formula	symmetry	system	method	remark	result
hexagonal close-packed Ti	-	+2.25% shear deformation between [0001] and [11-20]	rSCAN	-	mean Fermi velocity 2.940 10⁵ m/s; energy relative to the unstrained cell 1.701 meV/atom; shear stress 1.182 GPa
B2 ZnYb	#221	-	r2SCAN meta-GGA	doubtful	mean Fermi velocity 2.387 10⁵ m/s